Simulation summary

At the MACE-MPA-0 (machine-learned potential) level, AgHfNbO5 (C2/c) shows an atomic volume of 16.2 Å³ per atom.

According to DFT-r2SCAN, tetragonal Ti-W-Cu compound TiWCu (P4/nmm, no. 129) has an atomic volume of 14.6 Å³ per atom.

At the DFT-PBEsol level, orthorhombic NaPH2 (Imm2, no. 44) shows an atomic volume of 14.9 Å³ per atom.

According to PET-MAD-S 1.6 (machine-learned potential), orthorhombic Pt-Ni-Cu-Ru compound Pt2Ni2CuRu3 (Fmmm, no. 69) (+2% biaxial strain in the (001) plane) has an atomic volume of 13.2 Å³ per atom.

According to DFT-PBEsol, orthorhombic titanium molybdenum silicide TiMoSi (Ima2, no. 46) has an atomic volume of 14.6 Å³ per atom.

According to r2SCAN+rVV10, orthorhombic MnPbSeTe (Pmn2_1, no. 31) (remark: not the ground state) has an atomic volume of 29.8 Å³ per atom.

According to DFT-HSE06, monoclinic Ag2CdSiSe3Te (Cm, no. 8) (+3% biaxial strain in the (100) plane) has an atomic volume of 28.3 Å³ per atom.

According to DFT-HSE06, rhombohedral Mn-Fe-Ni compound MnFe2Ni (R-3m, no. 166) has an atomic volume of 13.2 Å³ per atom.

At the rVV10 level, triclinic AgTlSnCl5F (P1, no. 1) shows an atomic volume of 26.4 Å³ per atom.

At the DFT-r2SCAN level, monoclinic aluminum carbide Al2C3 (C2/m, no. 12) shows an atomic volume of 9.1 Å³ per atom.

According to DFT (LDA), tetragonal aluminum phosphide AlP (P4_2/mnm, no. 136) has an atomic volume of 21.0 Å³ per atom.

According to rSCAN, cubic ZrNH (F-43m, no. 216) has an atomic volume of 10.4 Å³ per atom.